* indium monoarsenide (InAs), In-site Ba (BaIn), under the most favourable growth conditions for the dopant, Δμ_Ba = -2.63 eV and Δμ_In = -0.55 eV relative to the elemental phases: r2SCAN+rVV10 with HSE06 band edges (remark: not converged with the cell's size; not checked against measurements) formation energy with Fermi level at valence band top (charge +1) 2.34 eV, formation energy with Fermi level at valence band top (charge 0) 2.55 eV, formation energy with Fermi level at valence band top (charge -1) 3.47 eV, formation energy with Fermi level in mid gap 2.55 eV
* β-gallium sesquioxide, Ga-site Fe (FeGa), 4i Wyckoff site, 6 O neighbours, mean distance 2.00 Å, most favourable growth conditions, Δμ_Fe = -2.59 eV and Δμ_Ga = -3.57 eV relative to the elemental phases: r2SCAN with HSE06 band edges (remark: not checked against measurements) formation energy with Fermi level at valence band top (charge +2) -1.90 eV, formation energy with Fermi level at valence band top (charge +1) -1.08 eV, formation energy with Fermi level at valence band top (charge 0) 0.28 eV, formation energy with Fermi level at valence band top (charge -1) 4.29 eV, formation energy with Fermi level in mid gap 0.28 eV
* 4H-carborundum, Si-site Ag (AgSi), Wyckoff site 2b, CN = 4 (C), d<sub>avg</sub> = 1.89 Å, elemental reservoirs: HSE06 (remark: not checked against measurements) formation energy with Fermi level at valence band top (charge -3) 13.22 eV
* As2Se3 [C2/m], Mg on As's site, on the 4i site with 6 Se neighbours at a mean 2.68 Å, in the growth that favours it most, with chemical potentials relative to the elements of -2.88 eV for Mg and -0.2 eV for As: r2SCAN+rVV10 with HSE06 band edges (remark: not checked against measurements) formation energy with Fermi level at valence band top (charge +1) 0.87 eV, formation energy with Fermi level at valence band top (charge -1) 0.54 eV, formation energy with Fermi level in mid gap 0.01 eV
* zirconium(IV) oxide (ZrO<sub>2</sub>) [Pca2<sub>1</sub>], Zr-site Pb (PbZr), under the most favourable growth conditions for the dopant, Δμ_Pb = -1.39 eV and Δμ_Zr = -8.99 eV relative to the elemental phases: r2SCAN with HSE06 band edges (remark: not checked against measurements) formation energy with Fermi level at valence band top (charge 0) 1.05 eV, formation energy with Fermi level at valence band top (charge -1) 4.13 eV, formation energy with Fermi level at valence band top (charge -2) 6.95 eV, formation energy with Fermi level in mid gap 1.05 eV
* aluminium arsenide (AlAs), Al-site Sr (SrAl), under the most favourable growth conditions for the dopant, Δμ_Sr = -2.57 eV and Δμ_Al = -1.15 eV relative to the elemental phases: r2SCAN with HSE06 band edges (remark: not converged with the cell's size; not checked against measurements) formation energy with Fermi level at valence band top (charge +1) 2.49 eV, formation energy with Fermi level at valence band top (charge -1) 3.78 eV, formation energy with Fermi level in mid gap 2.73 eV
* cristobalite-like germanium(IV) selenide [I-42d], interstitial Si atom (Si<sub>i</sub>), under the most favourable growth conditions for the dopant, Δμ_Si = -0.67 eV relative to the elemental phase: r2SCAN+rVV10 with HSE06 band edges (remark: a lower state may be missing; not checked against measurements) formation energy with Fermi level at valence band top (charge -4) 11.23 eV, formation energy with Fermi level in mid gap 2.67 eV
* alpha-aluminium trifluoride [R-3c], Al-site Zn (ZnAl), under the most favourable growth conditions for the dopant, Δμ_Zn = -5.62 eV and Δμ_Al = -12.23 eV relative to the elemental phases: r2SCAN with HSE06 band edges + a polaron self-interaction correction (remark: not checked against measurements) formation energy with Fermi level at valence band top (charge 0) 0.42 eV
* rhombohedral yttrium oxide fluoride [R-3m], Y-site Zn (ZnY), under the most favourable growth conditions for the dopant, Δμ_Zn = -2.18 eV and Δμ_Y = -8.27 eV relative to the elemental phases: r2SCAN with HSE06 band edges (remark: not checked against measurements) formation energy with Fermi level at valence band top (charge +1) 1.25 eV, formation energy with Fermi level at valence band top (charge 0) 2.84 eV, formation energy with Fermi level at valence band top (charge -1) 4.02 eV, formation energy with Fermi level in mid gap 0.70 eV
* AlIn<sub>3</sub>As<sub>4</sub> [P-43m], Al-site Fe (FeAl), atomically ordered alloy, growth limit most favourable to defect formation, iron and aluminum chemical potentials of -0.02 and -0.97 eV, respectively, measured from the elements: r2SCAN+rVV10 with HSE06 band edges (remark: the defect may not keep this charge in a larger cell; not checked against measurements) formation energy with Fermi level at valence band top (charge +2) 1.71 eV
* cubic yttrium sesquioxide [Ia-3], O-site C (CO), Δμ<sub>i</sub> = 0 for all elements, relative to the elemental phases: HSE06 (remark: not checked against measurements) formation energy with Fermi level at valence band top (charge -2) 16.85 eV
* zinc-blende GeSi, Si-site W (WSi), under the most favourable growth conditions for the dopant, Δμ_W = -0.93 eV and Δμ_Si = 0 eV relative to the elemental phases: r2SCAN with HSE06 band edges (remark: not checked against measurements) formation energy with Fermi level at valence band top (charge 0) 4.53 eV, formation energy with Fermi level at valence band top (charge -1) 5.59 eV, formation energy with Fermi level in mid gap 4.53 eV